| Crystal | Case | Method | Remark | Binding energy of occupied level 1 counted down from the HOMO, degenerate levels counted once [eV] | Binding energy of occupied level 2 counted down from the HOMO, degenerate levels counted once [eV] | Binding energy of occupied level 3 counted down from the HOMO, degenerate levels counted once [eV] | Binding energy of occupied level 4 counted down from the HOMO, degenerate levels counted once [eV] | Binding energy of occupied level 5 counted down from the HOMO, degenerate levels counted once [eV] | Binding energy of occupied level 6 counted down from the HOMO, degenerate levels counted once [eV] |
|---|---|---|---|---|---|---|---|---|---|
| gaseous InClBr | name: bromochloroindium | G0W0@ωB97X-D3(BJ)//ωB97X-D3(BJ) | not checked against measurements | 9.0 | 10.9 | 11.6 | 11.8 | 12.4 | 13.9 |